DFT results

GaSb2Sc in C222_1, No. 20 was studied in GGA-PBEsol, where its ΔE_f equals -0.49 eV atom⁻¹.
Within SevenNet-0 (machine-learned potential), BaHf2O6Sn in P4/mmm, No. 123 is found to have a ΔE_f of -2.94 eV atom⁻¹.
Within GGA-PBE, ordered In0.75Ga0.25P in P-43m, No. 215 is found to have a ΔE_f of -0.27 eV atom⁻¹.
Within PBE+D3(BJ), MoSe2TaTe2 in P-6m2, No. 187 is found to have a ΔE_f of -0.43 eV atom⁻¹.
Within SevenNet-l3i5 (machine-learned potential), GaO4ScZn in R3m, No. 160 is found to have a ΔE_f of -2.33 eV atom⁻¹.
S3SeSnW in P3m1, No. 156 was studied in r²SCAN+D3(BJ)-ATM, where its ΔE_f equals -0.46 eV atom⁻¹.
Within DFT-LDA, Be2Zn3SeTe4 in Imm2 is found to have a ΔE_f of -0.41 eV atom⁻¹.
Au2In3Sb in R3m, No. 160 was studied in r²SCAN+D3(BJ) (remark: doubtful: it includes the strain energy of another functional's geometry), where its ΔE_f equals -0.20 eV atom⁻¹.
Within PET-OMat-S (machine-learned potential), Br6K2Se in Fm-3m, No. 225 is found to have a ΔE_f of -1.04 eV atom⁻¹.
Ag5CuSn2 in Pm, No. 6 was studied in PET-MAD-S 1.6 (machine-learned potential), where its ΔE_f equals 0.06 eV atom⁻¹.
ordered Mg0.25Hg0.75O in Pm, No. 6 was studied in revTPSS (remark: doubtful: it includes the strain energy of another functional's geometry), where its ΔE_f equals -0.74 eV atom⁻¹.
BCr3Re2 in P4_132, No. 213 was studied in GGA-PBE, where its ΔE_f equals 0.07 eV atom⁻¹.
Within MACE-MPA-0 (machine-learned potential), CGe4PbSi4 in R3m, No. 160 is found to have a ΔE_f of 0.37 eV atom⁻¹.
InCuSe in Pma2 was studied in SevenNet-l3i5 (machine-learned potential) (remark: doubtful: it includes the strain energy of another functional's geometry), where its ΔE_f equals -0.08 eV atom⁻¹.
Within DFT-LDA, a free-standing 2D crystal of AsBiSeTe2 (remark: doubtful: it includes the strain energy of another functional's geometry) is found to have a ΔE_f of -0.10 eV atom⁻¹.
MgPb2SeTe2 in I4mm, No. 107 was studied in DFT-LDA (remark: doubtful: it includes the strain energy of another functional's geometry), where its ΔE_f equals -0.54 eV atom⁻¹.
Ba2O9SrTi3 in Cmmm, No. 65 was studied in RPBE (remark: doubtful: it includes the strain energy of another functional's geometry), where its ΔE_f equals -2.89 eV atom⁻¹.
Within r²SCAN+rVV10, ordered InP0.5Sb0.5 in P-4m2, No. 115 (remark: doubtful: it includes the strain energy of another functional's geometry) is found to have a ΔE_f of -0.21 eV atom⁻¹.
HfSi3Ti2 in Cmmm, No. 65 was studied in GGA-PBEsol, where its ΔE_f equals -0.57 eV atom⁻¹.
Within GGA-PBEsol, O3S6SeW2 in Cmmm, No. 65 is found to have a ΔE_f of -0.35 eV atom⁻¹.
ordered Hf0.5Ti0.5NbN2 in Pmm2, No. 25 was studied in PET-MAD-S 1.6 (machine-learned potential), where its ΔE_f equals -1.57 eV atom⁻¹.
Within DFT-LDA, a free-standing 2D crystal of SbTe4V is found to have a ΔE_f of -0.06 eV atom⁻¹.
ordered InP0.875As0.125 in Fmm2, No. 42 was studied in GGA-PBEsol, where its ΔE_f equals -0.20 eV atom⁻¹.
GaIn2Sb3 in P3m1, No. 156 was studied in optB88-vdW (remark: doubtful: it includes the strain energy of another functional's geometry), where its ΔE_f equals -0.07 eV atom⁻¹.